First-principles data

compound  symmetry  case  method  result
Cu2 Ge1 La2 Mg2 Si3  C2  on the lattice of Mg2La2Ag2Si3Ge  HISS  electronic density of states near the Fermi level (within about 0.2 eV) 0.320 states/eV per atom
Bi1 Sb1 Sc2  P63/mmc  at 1 GPa  DFT-r2SCAN  calculated VBM–CBM gap 0.00 eV
Cu2 Mg1 Se4 Si1  Pmn21  -  DFT-r2SCAN  calculated Eg (direct) 1.342 eV
Cd2 Pb1 S3  Imm2  -  SCAN  cell volume per atom 28.2 Å^3/atom